First-principles data

r2SCAN meta-GGA run on amorphous In-Ga-Zn oxide (In:Ga:Zn = 1:3:6), O atom (bonded to 1 In, 1 Ga and 1 Zn; 3.08 Å from the defect) at an O vacancy holding one H (charge +1; as H on metal; the missing O was bonded to 1 In, 1 Ga and 2 Zn; nearest metals Ga at 1.9 Å, Zn at 2.0 Å, Zn at 2.4 Å, In at 2.8 Å and Zn at 3.6 Å) (remark: such values missed their lab check; a learned potential made the glass) finished: ¹⁷O QCC (C_Q) = 4.41 MHz, quadrupolar asymmetry = 0.62
HSE06 on r2SCAN geometries run on amorphous InGaO_x (In/Ga = 1/2), O atom (bonded to 2 In and 2 Ga at 2.00 to 2.20 Å), defect-free quenched configuration #1 (remark: such values missed their lab check; a learned potential made the glass) finished: ¹⁷O QCC (C_Q) = -1.96 MHz
LAK on r2SCAN geometries run on amorphous In-Ga-Zn-O (In:Ga:Zn = 2:1:2), O atom (bonded to 1 In, 1 Ga and 1 Zn; 3.85 Å from the defect) at interstitial H (charge -1; as a hydroxyl; nearest metals Ga at 2.3 Å, In at 2.4 Å, Zn at 2.7 Å, In at 2.7 Å and Zn at 2.8 Å) (remark: such values missed their lab check; a learned potential made the glass; it may ionize in a larger cell; metals trap two of the electrons, and in HSE06 such forms are almost never as stable as charge +1) finished: ¹⁷O QCC (C_Q) = 4.40 MHz
r2SCAN meta-GGA run on amorphous In-Ga-Zn oxide (In:Ga:Zn = 1:1:2), O atom (bonded to 2 In, 1 Ga and 1 Zn at 1.99 to 2.20 Å), defect-free, quenched sample 6 (remark: such values missed their lab check; a learned potential made the glass) finished: ¹⁷O QCC (C_Q) = -2.74 MHz, quadrupolar asymmetry = 0.55
HSE06 on r2SCAN geometries run on amorphous In-Ga-Zn oxide (In:Ga:Zn = 10:1:1), O atom (bonded to 4 In; 3.35 Å from the defect) at an O vacancy holding one H (charge -1; as H on metal; the missing O was bonded to 3 In; nearest metals In at 2.1 Å, In at 2.2 Å, In at 2.3 Å, In at 2.6 Å and In at 3.6 Å) (remark: such values missed their lab check; a learned potential made the glass; it may ionize in a larger cell; metals trap two of the electrons, and in HSE06 such forms are almost never as stable as charge +1) finished: ¹⁷O QCC (C_Q) = -1.10 MHz
r2SCAN meta-GGA run on low-density amorphous structure of InGaZnO₄ at 4.75 grams per cubic centimetre, O atom (bonded to 4 In; 3.76 Å from the defect) at an O vacancy (charge +2; the missing O was bonded to 1 In, 1 Ga and 1 Zn; nearest metals In at 2.3 Å, Zn at 2.4 Å, Ga at 2.7 Å, Zn at 2.9 Å and Zn at 3.5 Å) (remark: such values missed their lab check; a learned potential made the glass; includes a lasting rearrangement of the glass; the sign means little, as η is near 1) finished: ¹⁷O QCC (C_Q) = 2.59 MHz, quadrupolar asymmetry = 0.96
LAK on r2SCAN geometries run on amorphous In-Ga-Zn-O (In:Ga:Zn = 4:2:3), O atom (bonded to 3 In and 1 Zn; 2.95 Å from the defect) at interstitial H (charge -1; as H on metal; nearest metals In at 1.8 Å, Zn at 2.3 Å, In at 2.8 Å, Zn at 3.0 Å and Zn at 3.1 Å) (remark: such values missed their lab check; a learned potential made the glass; usually not the lowest form at this charge) finished: ¹⁷O QCC (C_Q) = -2.25 MHz
LAK on r2SCAN geometries run on amorphous In-Ga-Zn-O (In:Ga:Zn = 1:3:2), O atom (bonded to 1 In and 3 Zn at 1.94 to 2.17 Å), defect-free quenched configuration #1 (remark: such values missed their lab check; a learned potential made the glass) finished: ¹⁷O QCC (C_Q) = 1.40 MHz
HSE06 on r2SCAN geometries run on amorphous In-Ga-Zn-O (In:Ga:Zn = 3:1:2), O atom (bonded to 1 In and 2 Ga at 1.86 to 2.08 Å), defect-free quenched configuration #6 (remark: such values missed their lab check; a learned potential made the glass) finished: ¹⁷O QCC (C_Q) = 3.63 MHz
HSE06 on r2SCAN geometries run on amorphous In-Ga-Zn-O (In:Ga:Zn = 1:1:4), O atom (bonded to 2 Ga and 1 Zn; 3.82 Å from the defect) at interstitial H (charge +1; as a hydroxyl; nearest metals Zn at 2.5 Å, In at 2.6 Å, Ga at 2.7 Å, In at 2.8 Å and Zn at 2.9 Å) (remark: such values missed their lab check; a learned potential made the glass) finished: ¹⁷O QCC (C_Q) = -4.69 MHz
HSE06 on r2SCAN geometries run on amorphous In-Ga-Zn oxide (In:Ga:Zn = 3:1:1), O atom (bonded to 1 In, 1 Ga and 1 Zn; 2.53 Å from the defect) at an O vacancy (charge +2; the missing O was bonded to 1 In and 2 Ga; nearest metals Ga at 2.0 Å, In at 2.1 Å, Ga at 2.3 Å, Zn at 2.7 Å and In at 3.4 Å) (remark: such values missed their lab check; a learned potential made the glass; the sign means little, as η is near 1) finished: ¹⁷O QCC (C_Q) = -3.80 MHz
r2SCAN meta-GGA run on amorphous In-Ga-Zn oxide (In:Ga:Zn = 4:1:1), O atom (bonded to 2 In and 1 Ga; 1.87 Å from the defect) at interstitial H (charge +1; as a hydroxyl; nearest metals In at 2.3 Å, In at 2.6 Å, Zn at 2.6 Å, In at 2.6 Å and In at 2.8 Å) (remark: such values missed their lab check; a learned potential made the glass) finished: ¹⁷O QCC (C_Q) = 4.39 MHz, quadrupolar asymmetry = 0.34
LAK on r2SCAN geometries run on amorphous InGaO_x (In/Ga = 2/1), O atom (bonded to 3 In at 2.09 to 2.14 Å), defect-free quenched configuration #2 (remark: such values missed their lab check; a learned potential made the glass) finished: ¹⁷O QCC (C_Q) = -2.82 MHz
LAK on r2SCAN geometries run on amorphous GaZnO_x (Ga/Zn = 5/1), O atom (bonded to 2 Ga and 1 Zn; 2.37 Å from the defect) at an O vacancy holding one H (charge -1; as H on metal; the missing O was bonded to 3 Ga; nearest metals Ga at 1.3 Å, Ga at 2.0 Å, Ga at 2.4 Å, Ga at 3.0 Å and Ga at 3.5 Å) (remark: such values missed their lab check; a learned potential made the glass; metals trap two of the electrons, and in HSE06 such forms are almost never as stable as charge +1) finished: ¹⁷O QCC (C_Q) = 4.25 MHz
LAK on r2SCAN geometries run on amorphous In2O3, O atom (bonded to 4 In; 2.69 Å from the defect) at an O vacancy holding two H (charge 0; as two H on metals; the missing O was bonded to 4 In; nearest metals In at 1.8 Å, In at 2.4 Å, In at 2.5 Å, In at 3.1 Å and In at 3.7 Å) (remark: such values missed their lab check; a learned potential made the glass) finished: ¹⁷O QCC (C_Q) = -1.40 MHz
HSE06 on r2SCAN geometries run on amorphous In-Ga-Zn-O (In:Ga:Zn = 5:1:6), O atom (bonded to 2 In and 1 Ga; 3.17 Å from the defect) at an O vacancy holding two H (charge +2; as one H on metal and a hydroxyl; the missing O was bonded to 3 In; nearest metals In at 2.0 Å, In at 2.3 Å, In at 2.6 Å, In at 2.9 Å and In at 3.3 Å) (remark: such values missed their lab check; a learned potential made the glass) finished: ¹⁷O QCC (C_Q) = 4.88 MHz
HSE06 on r2SCAN geometries run on amorphous In-Zn oxide (In:Zn = 1:1), O atom (bonded to 2 In and 2 Zn; 2.78 Å from the defect) at an O vacancy (charge 0; the missing O was bonded to 2 In and 3 Zn; nearest metals Zn at 1.7 Å, In at 2.0 Å, Zn at 2.2 Å, Zn at 2.6 Å and In at 2.6 Å) (remark: such values missed their lab check; a learned potential made the glass) finished: ¹⁷O QCC (C_Q) = -2.40 MHz
LAK on r2SCAN geometries run on amorphous In-Ga-Zn-O (In:Ga:Zn = 2:1:1), O atom (bonded to 3 In; 3.04 Å from the defect) at an O vacancy (charge +2; the missing O was bonded to 3 In; nearest metals In at 2.2 Å, In at 2.5 Å, Ga at 2.7 Å, Zn at 2.7 Å and Zn at 2.8 Å) (remark: such values missed their lab check; a learned potential made the glass; includes a lasting rearrangement of the glass) finished: ¹⁷O QCC (C_Q) = 4.10 MHz
LAK on r2SCAN geometries run on amorphous InZnO_x (In/Zn = 1/2), O atom (bonded to 2 In and 2 Zn at 1.98 to 2.18 Å), defect-free quenched configuration #2 (remark: such values missed their lab check; a learned potential made the glass) finished: ¹⁷O QCC (C_Q) = 2.99 MHz
r2SCAN meta-GGA run on amorphous In-Ga-Zn-O (In:Ga:Zn = 5:1:3), O atom (bonded to 2 In and 2 Zn; 3.09 Å from the defect) at an O vacancy holding one H (charge -1; as H on metal; the missing O was bonded to 2 In, 1 Ga and 1 Zn; nearest metals Ga at 2.0 Å, In at 2.2 Å, In at 2.2 Å, Zn at 2.3 Å and In at 3.4 Å) (remark: such values missed their lab check; a learned potential made the glass; it may ionize in a larger cell; metals trap two of the electrons, and in HSE06 such forms are almost never as stable as charge +1) finished: ¹⁷O QCC (C_Q) = 1.21 MHz, quadrupolar asymmetry = 0.33
LAK on r2SCAN geometries run on amorphous InZnO_x (In/Zn = 1/3), O atom (bonded to 2 In and 2 Zn; 3.20 Å from the defect) at an O vacancy (charge +2; the missing O was bonded to 2 In and 1 Zn; nearest metals In at 2.3 Å, Zn at 2.3 Å, In at 2.7 Å, Zn at 2.8 Å and Zn at 2.9 Å) (remark: such values missed their lab check; a learned potential made the glass) finished: ¹⁷O QCC (C_Q) = 1.95 MHz
r2SCAN meta-GGA run on amorphous In-Ga-Zn-O (In:Ga:Zn = 2:2:1), O atom (neighbours In at 2.15 Å (which has 6 O), In at 2.21 Å (5 O), In at 2.34 Å (5 O), In at 2.40 Å (5 O); 2.6 Å from the defect) at interstitial H (charge -1; as H on metal; nearest metals In at 1.9 Å, In at 2.0 Å, In at 2.2 Å, Zn at 2.9 Å and Ga at 3.2 Å) (remark: such values missed their lab check; a learned potential made the glass; usually not the lowest form at this charge) finished: ¹⁷O QCC (C_Q) = 2.61 MHz, quadrupolar asymmetry = 0.38
r2SCAN meta-GGA run on amorphous InZnO_x (In/Zn = 2/1), O atom (bonded to 3 In and 1 Zn; to 2 In and 2 Zn without the defect; 2.85 Å from the defect) at an O vacancy holding two H (charge 0; as two H on metals; the missing O was bonded to 2 In and 2 Zn; nearest metals In at 2.1 Å, Zn at 2.2 Å, Zn at 2.3 Å, In at 2.3 Å and Zn at 3.3 Å) (remark: such values missed their lab check; a learned potential made the glass) finished: ¹⁷O QCC (C_Q) = 3.09 MHz, quadrupolar asymmetry = 0.63
LAK on r2SCAN geometries run on amorphous In-Ga-Zn oxide (In:Ga:Zn = 1:2:1), O atom (bonded to 1 In, 1 Ga and 1 Zn; 3.81 Å from the defect) at an O vacancy holding two H (charge 0; as two H on metals; the missing O was bonded to 1 In, 2 Ga and 1 Zn; nearest metals Ga at 1.8 Å, Ga at 2.1 Å, In at 2.1 Å, Zn at 2.6 Å and Zn at 3.6 Å) (remark: such values missed their lab check; a learned potential made the glass; the sign means little, as η is near 1) finished: ¹⁷O QCC (C_Q) = -3.95 MHz